First-principles data

With r²SCAN + SOC, we obtain for tantalum dioxide fluoride in No. 74 a spin splitting of the valence band of 0.00 meV, a k-linear spin-splitting coefficient of the valence band of 0.00 eV Å, a spin-orbit split-off energy of the conduction band of 0.48 eV, a spin splitting of the conduction band of 0.00 meV and a CB spin-splitting coefficient α of 0.00 eV Å.
With r²SCAN + SOC, we obtain for diselenium pentoxide in No. 14 a spin splitting of the valence band of 0.00 meV, a k-linear spin-splitting coefficient of the valence band of 0.00 eV Å, a spin splitting of the conduction band of 0.00 meV and a CB spin-splitting coefficient α of 0.00 eV Å.